HSE06+BSE predicts that zircon-type LuVO4 (I41/amd) (+1.5% biaxial strain in the (001) plane) (remark: doubtful) has a binding energy of the lowest direct exciton of 1.158 eV, an energy of the lowest bright exciton of 4.071 eV and a refractive index at 589 nm with excitons of 2.157.
HSE06 predicts that ordered Cd0.25Hg0.25Zn0.5Te (Pm) has a formation energy of -0.5 eV/atom.
optB88-vdW gives NiCo3Al4 (P4/mmm) a formation energy of -0.6 eV/atom.
HSE06 predicts that ordered Cd0.5Mg0.5S0.5Te0.5 (I-4m2) has a density of states within about 0.2 eV of the Fermi level of 0.025 states/eV per atom.
r2SCAN gives Al4Ir2Fe (I4/mmm) (at the lattice parameters of FeCo2Al4) an elastic constant C33 of 470.8 GPa, an elastic constant C44 of 164.5 GPa, a largest spin moment on one atom of 0.083 μB, a Poisson's ratio (Hill average) of 0.277, a longitudinal speed of sound in a polycrystal of 6.927 km/s and a transverse speed of sound in a polycrystal of 3.847 km/s.
PBEsol gives Ga3Zn3Cd2 (R32) ((0001)-plane biaxial strain: +2%) a volume of 18 Å³/atom.
PBEsol gives ordered Mg0.2Cd0.4Hg0.4Se (I-4m2) (remark: doubtful: it relaxed to a cell whose proportions differ from the given one's by over 8%) a volume of 28 Å³/atom.
r2SCAN predicts that ordered Nb0.75Ta0.25Mo (P4/mmm) has a bulk modulus of 228 GPa.
r2SCAN gives Al6AsN5 (P31m) an elastic constant C33 of 343.1 GPa, an elastic constant C44 of 94.93 GPa, a Poisson's ratio (Hill average) of 0.250, a longitudinal speed of sound in a polycrystal of 9.372 km/s, a transverse speed of sound in a polycrystal of 5.412 km/s and an elastic Debye temperature of 783.4 K.
r2SCAN gives AlCu3Ti (Cmcm) a formation energy of -0.3 eV/atom.
HSE06+D3 predicts that C3H9ClSi (P21/m) ((100)-plane biaxial strain: +3%) (remark: doubtful) has a hole mass (harmonic mean over directions) of 2.496 m_e.
LDA gives SnZn2Ni4Fe (P4/mmm) (at the lattice parameters of FeIr4Zn2Sn) a density of states within about 0.2 eV of the Fermi level of 0.867 states/eV per atom, a spin polarisation near the Fermi level of -39.37 %, a largest spin moment on one atom of 2.911 μB, a magnetocrystalline anisotropy (positive for an easy axis) of 0.035 meV/atom, a magnetocrystalline anisotropy per volume (positive for an easy axis) of 0.410 MJ/m³ and an orbital moment of the most magnetic element of 0.092 μB.
BLYP gives WTi2CN2 (I4mm) (8 GPa) a density of states within about 0.4 eV of the Fermi level of 0.404 states/eV per atom.
LDA gives ordered Ba0.5Sr0.5Pb2 (P2/m) (remark: doubtful: it includes the strain energy of another functional's geometry) a formation energy of -0.5 eV/atom.
HSE06 predicts that Ni2PdCo3Fe2 (Cmmm) has a net magnetic moment of 1.7 μB/atom.
HSE06+D3 gives C5H4F2OS2 (C2/c) a calculated smallest direct gap of 4.520 eV.